DFT results

C14N2H6SeS (P1) | r²SCAN+rVV10 (remark: doubtful: it includes the strain energy of another functional's geometry) | enthalpy of mixing ΔH_mix from the P1 end members C7NH3S and C7NH3Se 0.548 meV per atom